1. MoRuFe2 in P4/mmm: revTPSS (remark: not the ground state; doubtful) volume 12.4 Å³/atom